At the r²SCAN+rVV10 level, WF₆ on the pristine trigonal α-quartz SiO₂ (0001) surface closed by siloxane bridges (adsorbed as the whole molecule, 0.70 per square nanometre) shows a shortest nonbonded distance from adsorbate W to surface O of 3.66 Å and a largest change in W-F bond length on adsorption of 0.003 Å.